crystal; case; functional; remark; product bond length r(Si–O) for the newly formed bond [Å]
hydroxylated m-HfO₂(1̄11) with 2.3 terminal and 2.3 bridging OH per nm²; reaction O-H* + SiH2Me2 → O-SiHMe2* + H2 (first ligand exchange), cell area 1.31 nm²; r²SCAN+rVV10; other bonds change too; 1.66
amorphous SiO2 with 4.1 OH per nm²; reaction O-H* + SiMe(NMe2)3 → O-SiMe(NMe2)2* + HNMe2 (first ligand exchange), 1.45 nm² cell; r²SCAN+rVV10; one patch of a glass that a learned potential made; 1.64